[rev-vdW-DF2] hydroxylated α-cristobalite SiO₂(101) (single silanols, 4.9 OH/nm²), band of the bend of CH bonded to two C and Hf (mixed with the C-C stretch of CH bonded to two C and Hf; the 2nd highest in wavenumber of 5 such; 4 modes per cell) at the reacting site after the step O-H* + Hf(MeCp)2Me(OMe) → O-Hf(MeCp)2(OMe)* + CH4, cell area 1.6 nm² (remark: not checked against measurements; the product may have lower forms): infrared intensity (per cell, field normal to the surface) = 20 km/mol